We ran MGGAC on the TlSe-type InKS2 (101) surface (12.6 Å thick) and found that its ionisation energy is 5.15 eV.
We ran r²SCAN on the anti-K2NiF4-type K4OBr2 (100) surface (7.7 Å thick) and found that its ionisation energy is 2.55 eV.
When a two-dimensional crystal of orthorhombic silicon monoselenide (space group Cmc2_1) (layer number N = 1) is calculated with HISS, the ionisation energy is 5.57 eV.
When the cubic CrK3H6 (110) surface (space group Fm-3m) (11.9 Å thick) is calculated with BLYP, the ionisation energy is 3.01 eV.
When the monoclinic FeSeS (010) surface (space group P2_1/c) (13.8 Å thick) is calculated with TASK, the ionisation energy is 4.66 eV.
When a (100) surface slab of AgMgRbTe2 (~9 Å thick, outermost Te replaced by S) is calculated with PBEsol+D3, the ionisation energy is 3.96 eV.
When the cubic SnRhZrLi (110) surface (space group F-43m) (4.5 Å thick) is calculated with GGA-PBEsol, the ionisation energy is 3.24 eV.
When the (010) surface of AgZnGaS3 (space group Cm) (5.7 Å film) is calculated with LDA, the ionisation energy is 6.03 eV.